Computed values

Compound; Space group; Case; Method; Remark; Substitution energy [eV]
Ga3RhLa4; Pmm2; substitutional Zr impurity at the La site (next to 7 Ga), 1 in 16; PET-OMat-S (machine-learned potential); -; 0.6
Ta3Ni; Pm-3n; Fe substituting for Ni, 1 in 8; r²SCAN; -; 0.4
AlInBP3; Pmn21; substitutional Sn impurity at the In site, 1 in 4; GGA-PBEsol; doubtful; 0.7
Al2GaBAs4; Pmm2; substitutional Si impurity at the Ga site, 1 in 4; LAK; doubtful: it includes the strain energy of another functional's geometry; 1.9
SnGe5SeTe5; Pm; substitutional Ga impurity at the Sn site, 1 in 4; r²SCAN; -; 0.1
SrCaGe; P31m; Na substituting for Sr, 1 in 9; SevenNet-l3i5 (machine-learned potential); -; 0.8
Cu13Au3; Amm2; substitutional Ag impurity at the Au site (next to 2 Au and 10 Cu), 1 in 6; r²SCAN; -; 0.4
AuCr4GeC2; P-6m2; substitutional Co impurity at the Cr site (site 2 of 2), 1 in 16; PET-OMat-S (machine-learned potential); -; 0.5
Nb5Ta3P8; Cm; substitutional Bi impurity at the P site (site 4 of 8), 1 in 16; mBEEF; doubtful: it includes the strain energy of another functional's geometry; 3.8
InPd2; Pnma; substitutional Au impurity at the Pd site (site 1 of 2), 1 in 16; HSE; -; 0.5
GeS2; Fdd2; substitutional Bi impurity at the Ge site (site 1 of 2), 1 in 12; WC; doubtful: it includes the strain energy of another functional's geometry; 1.4
Ca9Sn3O2; P-3m1; Mg substituting for Ca (14-fold site), 1 in 18; SevenNet-0 (machine-learned potential); -; 1.1